{"formula": "SrTl₂As₂ (strontium thallium arsenide)", "sg": "R-3m", "xc": "r²SCAN+rVV10", "electronic DOS in a window of about ±0.2 eV centered on the Fermi energy [states/eV per atom]": 0.051}
{"formula": "SiSe₂ (silicon(IV) selenide)", "sg": "Fd-3m", "xc": "r²SCAN", "electronic DOS in a window of about ±0.2 eV centered on the Fermi energy [states/eV per atom]": 0.811}